{"compound": "WC-type tantalum mononitride", "system": "(112̄0) face, d_slab = 10.2 Å", "method": "LDA (VWN)", "remark": "doubtful: it includes the strain energy of another functional's geometry", "surface energy [J/m^2]": 3.58}
{"compound": "wurtzite InN", "space_group": "P63mc", "system": "(11-20) surface, 7.2 Å film", "method": "MACE-MPA-0+D3(BJ) (machine-learned potential)", "surface energy [J/m^2]": 1.60}
{"compound": "beta-cuprous iodide", "space_group": "P6₃mc, No. 186", "system": "(101̄0) face, d_slab = 10.9 Å", "method": "SevenNet-0 (machine-learned potential)", "surface energy [J/m^2]": 0.11}
{"compound": "HgCd₂SSe₂", "space_group": "Imm2, No. 44", "system": "(100) face, d_slab = 6.4 Å", "method": "PBE+D3(BJ)", "remark": "doubtful: it includes the strain energy of another functional's geometry", "surface energy [J/m^2]": 0.46}
{"compound": "ordered NbAs₀.₅P₀.₅", "space_group": "Pc, No. 7", "system": "(010) face, d_slab = 4.8 Å", "method": "PBEsol", "surface energy [J/m^2]": 1.97}
{"compound": "CuPt-ordered Ga₀.₅Al₀.₅As", "system": "(112̄0) face, d_slab = 12.1 Å", "method": "revPBE+D3(BJ)", "remark": "doubtful: it includes the strain energy of another functional's geometry", "surface energy [J/m^2]": 1.02}
{"compound": "ordered InP₀.₅Sb₀.₅", "space_group": "P3m1, No. 156", "system": "(112̄0) face, d_slab = 13.3 Å", "method": "PET-OMat-S (machine-learned potential)", "surface energy [J/m^2]": 0.29}
{"compound": "rocksalt zirconium mononitride", "system": "(001) face, d_slab = 9.1 Å", "method": "rev-vdW-DF2", "surface energy [J/m^2]": 1.80}